DFT results

1. triclinic Ge2ZnO2BrCl (No. 2): rev-vdW-DF2 volume 18.4 Å³ per atom
2. hexagonal TiSiO4 (No. 186): GGA-PBEsol volume 20.6 Å³ per atom
3. rhombohedral CoCrLiIO6 (No. 146): MACE-MPA-0 (machine-learned potential) (remark: doubtful: it relaxed to a cell whose proportions differ from the given one's by over 8%) volume 11.6 Å³ per atom
4. tetragonal AlAg2BO4 (No. 82): r²SCAN volume 10.9 Å³ per atom
5. orthorhombic GaPt2Sc2 (No. 71): GGA-PBEsol volume 17.8 Å³ per atom
6. triclinic ordered Ru2Si0.75Ge2.25 (No. 1): r²SCAN volume 14.9 Å³ per atom
7. NbV2W9 (Immm): HSE volume 15.5 Å³ per atom
8. hexagonal CoNi3 (No. 194): GGA-PBEsol volume 10.4 Å³ per atom
9. orthorhombic Ag4V3Hf3 (No. 38): r²SCAN volume 17.3 Å³ per atom
10. rhombohedral Cs3PSe3 (No. 160): SevenNet-0 (machine-learned potential) volume 41.2 Å³ per atom
11. monoclinic ordered Mg0.5Cd0.5Se (No. 8): PET-OMat-S+D3(BJ) (machine-learned potential) volume 27.2 Å³ per atom
12. tetragonal GaCu4Y5 (No. 123): GGA-PBEsol volume 20.5 Å³ per atom
13. CsHO (Pnma): GGA-PBEsol volume 17.5 Å³ per atom
14. RbLiSnBr3Cl3 (P1): HSE volume 33.2 Å³ per atom
15. orthorhombic Ni3CoFe (No. 63): r²SCAN volume 10.8 Å³ per atom
16. monoclinic Ni2Co10RhIr (No. 6): SevenNet-l3i5 (machine-learned potential) volume 11.6 Å³ per atom